Calculated properties

When AlSi<sub>3</sub>C<sub>3</sub>N in P3m1 is calculated with evGW0, the calculated energy gap is 4.05 eV.